Simulation summary

Compound & Space group & Case & Functional & Shortest Al–P separation, defect charge +3 [angstrom] & Shortest Al–P separation, defect charge -1 [angstrom] \\
\hline
zincblende gallium phosphide & F$\bar{4}$3m, no. 216 & $\mathrm{Al_{i}}$ & r2SCAN & 2.34 & 2.31 \\